a-Si0.5La0.34B0.16O1.75; r2SCAN with HSE06's shift (remark: a learned potential made the glass); refractive index n at λ = 633 nm 1.716
amorphous In55Zn28W10Ga7 oxide; DFT-r2SCAN (remark: a learned potential made the glass); total dielectric constant (electronic + ionic) 15.8
amorphous Ge21Te55Se24; r2SCAN+rVV10 (remark: a learned potential made the glass); density (d) 5.059 g cm⁻³; modulus of elasticity in tension 17.6 GPa; average coordination number 2.46; mean bond distance 2.589 angstrom; per-atom formation energy -0.00934 eV per atom
a-Ge0.47Te0.34S0.19; r2SCAN with HSE06's shift (remark: a learned potential made the glass; this method failed a lab check: Tauc gap, between like materials); theoretical Tauc band gap 0.445 eV